Computed values

Within r2SCAN meta-GGA, the (010) surface of TiNb2N3 (Cmcm) (22.9 Å film) is found to have a vacuum work function of 3.72 eV.